Computed values

1. amorphous In-Ga-Zn oxide (In:Ga:Zn = 1:2:1), O atom (bonded to 1 In, 1 Ga and 1 Zn; 3.66 Å from the defect) at interstitial H (charge +1; as a hydroxyl; nearest metals Zn at 2.4 Å, Ga at 2.4 Å, In at 2.4 Å, Ga at 2.8 Å and In at 2.8 Å): r2SCAN meta-GGA (remark: not checked against measurements; a learned potential made the glass; without the cell's charged background, about 0.2 eV higher per unit of positive charge; with the core hole its sign may differ) initial-state O 1s core-level shift (CLS) from the mean O binding energy in the defect-free film -0.74 eV, initial-state contribution to the O 1s binding energy shift, referenced to the same atom with no defect present 0.07 eV
2. melt-quenched amorphous InGaZnO₄ (quench rate 270 K/ps), O atom (bonded to 1 In and 2 Ga; to 2 In and 2 Ga without the defect; 3.28 Å from the defect) at interstitial H (charge -1; as a hydroxyl; nearest metals Zn at 2.4 Å, Ga at 2.4 Å, Ga at 2.5 Å, In at 2.7 Å and Zn at 2.7 Å): r2SCAN meta-GGA (remark: not checked against measurements; a learned potential made the glass; the structure isn't a minimum in HSE06; it may ionize in a larger cell; metals trap two of the electrons, and in HSE06 such forms are almost never as stable as charge +1; without the cell's charged background, about 0.2 eV higher per unit of positive charge; with the core hole its sign may differ) initial-state O 1s core-level shift (CLS) from the mean O binding energy in the defect-free film 0.17 eV, initial-state contribution to the O 1s binding energy shift, referenced to the same atom with no defect present -0.05 eV